Simulation summary

compound	space group	case	theory	remark	result
clean NiAl(110)	-	surface Al atom (bonded to 6 Ni and 4 Al, and to F of the adsorbate; 0.1 Å above the adsorbate-free surface's top heavy atom; one of 2 alike) beside reacted XeF2 (split into Xe (with no bond to the surface) and 2 × F (on Al)), θ = 1.08 nm⁻²	r2SCAN on r2SCAN+rVV10 geometries	other products may be lower	Bader effective charge of aluminum in the ground state 1.72 e; final-state Bader charge of Al, including the core-hole charge 0.39 e
theta-CuAl2	I4/mcm	Ni on Cu's site	GGA-PBEsol	not checked against measurements	Ω_rel -2.8 Å3; dE_f/dε for biaxial strain in the (001) plane, tension positive 21 meV/%; strain derivative of the defect formation energy under uniaxial tension along [100] 7 meV/%
amorphous InGaZnO4 with a low mass density of 4.75 g cm⁻³	-	Zn atom (bonded to 5 O at 1.98 to 2.22 Å), no defects, quench #6	HSE06 on r2SCAN geometries	such values missed their lab check; a learned potential made the glass	C_Q (e²qQ/h) of ⁶⁷Zn 17.5 MHz
wurtzite GaN	P63mc	interstitial F next to interstitial H, charge 0, Cs symmetry	RPBE at r2SCAN's lattice	-	H-N bond distance at the defect site 1.014 Å; H···F distance from the defect H atom to the nearest acceptor it points toward 1.921 Å; F-H bond distance at the defect site 1.921 Å
gas-phase bond fission of IrO2F2 yielding IrOF2 + O	-	-	B2GP-PLYP-D3(BJ)//ωB97X-D3(BJ)	not checked against measurements; spin-contaminated	bond dissociation energy at 0 K 3.12 eV
CoSi2	Fm-3m, No. 225	freestanding nanowire (growth direction [100], diameter 0.85 nm), modeled as a periodic Co8Si16 cell of 24 atoms	PBEsol on rescaled r2SCAN geometries	functionals differ widely on its moments	electronic density of states at the Fermi energy, N(EF) 0.430 states/(eV atom)
bare W(110) surface	-	reaction [CH2O]* + Mo(NtBu)2(NMe2)2 → NMe2* + [CH2O]Mo(NtBu)2(NMe2)* (Mo(NtBu)2(NMe2)2 = bis(tert-butylimido)bis(dimethylamido)molybdenum) at a full inhibitor layer of trimethoxy(propyl)silane (bound by Si(nPr)(OMe)3 → SiC5H13O2* + CH2O* + ½ H2; 2.0 per nm²), less one molecule per cell,, 1.48 nm² supercell	optB88-vdW//r2SCAN+rVV10	not checked against measurements; the reference layer relaxed to a lower form	E(adsorbed products) − E(separated reactants) -1.84 eV
the reaction CH2CHCCHCHCHC* + O* → CHCHCCHCHCHC* + OH* on Rh(111)	-	-	optB88-vdW//rev-vdW-DF2	not checked against measurements	ΔE_rxn (species adsorbed separately) 0.22 eV
baddeleyite-type HfO2	-	H at an interstitial site adjacent to a Mg substitutional on Hf, charge 0, spin 1/2, about C1 symmetry, nucleus: Hf with 7 O at 2.06 to 2.17 Å, 2.06 Å from the atom with the most spin	PBEsol on HSE06 geometries	this charge is never the stable one; the isotropic part lacks core polarization	Hf-177 isotropic HFCC -18.3 MHz; ¹⁷⁷Hf dipolar HFC A_dip (A∥ = A_iso + 2A_dip) 0.53 MHz
reaction cyclo[CH(SiCl3)CHCHCHCH]* → cyclo[CH(SiCl2)CHCHCHCH]* + Cl* on Si-terminated hexagonal MoSi2(10-11)	-	-	r2SCAN+rVV10//rev-vdW-DF2	the same calculation in rev-vdW-DF2 missed its lab check; the barrier may be too low, as DFT didn't follow the whole path	reaction barrier measured from the adsorbed reactant 1.58 eV; ETS relative to the gas-phase reactant 0.02 eV
beta-Si3N4	P63/m, No. 176	O at an interstitial site adjacent to a Si antisite on the N site, most favourable atomic arrangement for each defect charge	HSE06 hybrid DFT	not checked against measurements	(-/3-) thermodynamic transition level above the valence band edge 4.84 eV; dε(-1/-3)/dP, referenced to the VBM -18 meV/GPa; linear pressure coefficient of E_CBM − ε(-1/-3) 32 meV/GPa
Hf0.5Zr0.5O2 in the polar orthorhombic Pca2_1 structure with Al replacing 6.25% and Ce replacing 3.12% of the cations, charge-balanced by vacancies on 1.56% of the O sites	-	cell relaxed to zero stress, single Zr15Hf14Al2CeO63 SQS, lowest-energy polarization inversion path found with no imposed uniformity, 32 f.u.	GGA-PBEsol	not checked against measurements	switching barrier Eb 24.3 meV per formula unit
electron-impact ion-pair formation from gas-phase W(CO)5(OH2) producing W(CO)5⁻ and H2O⁺	-	-	PBE0-D3(BJ)//ωB97X-D3(BJ)	not checked against measurements	minimum energy thermochemically required for the reaction at 0 K 11.04 eV
N on O's site in amorphous In-Zn oxide (In:Zn = 5:1)	-	at an O site originally bonded to In at 2.04 Å, In at 2.07 Å, In at 2.11 Å	HSE06 hybrid DFT	a learned potential made the glass; not checked against measurements, and a related check on crystals missed; the RPA puts such levels lower in energy; one site in one model	(+/-) thermodynamic transition level below the conduction band edge -0.11 eV
adsorbed atomic Cl on Ni/Si-terminated, (111)-oriented NiSi predosed with Si to a coverage of 2.6 × 10¹⁴ adatoms/cm²	-	surface cell area 1.16 nm²	optB88-vdW//rev-vdW-DF2	the same calculation in rev-vdW-DF2 missed its lab check on clean surfaces	E_ads (negative if bound) -3.49 eV; weakening of adsorption relative to the clean surface (positive if weaker) 0.33 eV
aqueous complexation reaction [In(H2O)6]3+ + C2H3N3 = [In(C2H3N3)(H2O)5]3+ + H2O	-	ligand, in any protonation state: 1,2,3-triazole	ωB97M-V/SMD//B3LYP-D4 with no outer waters	this method missed its lab check; the method's mean absolute error on like measurements is 8.1 log units	log10 of the complex formation constant at 25 °C 1.9; standard free energy of reaction (ΔG°_r, 25 °C) -11.1 kJ/mol